Simulation summary

Formula, Space group, System, Method, Remark, Result
Au2Rb2SeTe (010), No. 38, slab thickness = 3.5 Å, r²SCAN, "doubtful: the cells may differ in a second way, such as a distortion that only some of them made, so their differences needn't come from the stated change", VBM depth below vacuum 4.21 eV
Cd5Se4Te2Zn, No. 8, "neutral tellurium-site vacancy (VTe) (next to 2 Cd and 2 Zn), 36-atom cell, chemical potentials of the pure elements", r2SCAN+rVV10+SOC, doubtful: it includes the strain energy of another functional's geometry, formation energy E_f 2.90 eV
La2W2O9, P-1, "Y substituting for W (6-fold site), 1 in 4", r2SCAN+rVV10, -, total magnetic moment per cell 3 Bohr magnetons; largest local spin magnetic moment μ_spin 0.722 Bohr magnetons
HfLa2MgO6, No. 148, -, BEEF-vdW, -, conduction-band effective mass 4.60 m_e
LaMg2Si2, No. 139, "neutral lanthanum on the magnesium site (LaMg), 25-atom cell, chemical potentials of the pure elements", PET-OMAD-S (machine-learned potential), -, formation energy E_f 0.51 eV
Ca2O2S2Sn, No. 55, -, GGA-PBEsol, -, ΔE_f -1.83 eV atom⁻¹
O3SrZr (001), No. 15, slab thickness = 11.1 Å, HSE, -, avg. NN distance r_NN 2.071 angstrom; film thickness (nucleus to nucleus) 10.31 angstrom; minimum interatomic distance 1.915 angstrom
HfS6Se2Zr3, No. 10, "vanadium replacing zirconium (site 3 of 3), substitution level 1/6", r2SCAN+D3(BJ), -, substitution energy 2.92 eV
spinel GeNi2O4, -, "chromium replacing nickel (CrNi), substitution level 1/8", OFR2, doubtful: it includes the strain energy of another functional's geometry, substitution energy -1.42 eV
FeSi2, -, "(110)-oriented film, approximately 8 Å thick, with Co on the outermost Fe sites", LDA, -, DOS within ~0.2 eV of E_F 0.756 states/eV per atom
AgCu3Au4Sn4, C2/m, "(010) surface, 19.6 Å film", r²SCAN, -, vacuum work function 4.66 eV
CoCr7Mo2Sc2, No. 4, middle impurity pair, r²SCAN, -, DOS within ~0.4 eV of E_F 0.963 states/eV per atom; E(pair) − E(isolated defects) -0.164 eV
Lu2MgO6Ti (010), No. 14, slab thickness = 11.1 Å, HSE03, -, calculated band gap 4.59 eV
TiSi2C3, Imm2, "Al substituting for Si, 1 in 10", HSE, doubtful: it includes the strain energy of another functional's geometry, substitution energy 1.99 eV
InNbTi2, No. 123, -, r²SCAN, -, lattice parameter a 3.361 angstrom; unit-cell parameter c 6.479 angstrom; D_calc 6.887 g/cc; avg. NN distance r_NN 2.836 angstrom; minimum interatomic distance 2.793 angstrom
F5Rb4Tl, No. 79, "neutral fluorine-site vacancy (VF) (6-fold site), 40-atom cell, chemical potentials of the pure elements", r²SCAN, -, formation energy E_f 5.78 eV
GaNb (001), No. 141, slab thickness = 19.7 Å, LDA, doubtful: it includes the strain energy of another functional's geometry, surface energy per unit area 2.44 J/m²
Ag2Al, Cm, "neutral Al vacancy (site 1 of 2), 36-atom cell, Al-rich", GGA-PBEsol, -, formation energy E_f 1.11 eV
AsHfPZr, No. 186, "sodium replacing zirconium (NaZr), substitution level 1/8", r2SCAN+SOC, doubtful: it includes the strain energy of another functional's geometry, substitution energy 2.49 eV
D019 Ti3In, P63/mmc, "Ta substituting for In, 1 in 6", vdW-DF, -, DOS within ~0.4 eV of E_F 1.254 states/eV per atom
Cu3Au-type Pt3Ti (311), -, slab thickness = 3.5 Å, GGA-PBEsol, -, surface energy per unit area 2.49 J/m²
Sr5N2Se2, C2/m, "(110) surface, 9.2 Å film", vdW-DF-cx, doubtful: it includes the strain energy of another functional's geometry, surface energy per unit area 0.79 J/m²
Pd5Zn4Al, P4/mmm, -, SG4, doubtful: it includes the strain energy of another functional's geometry, ΔE_f -0.63 eV atom⁻¹
SrBiO2Cl, P21/m, "(010) surface, 6.3 Å film", r2SCAN+D4, -, electron affinity (EA) 1.68 eV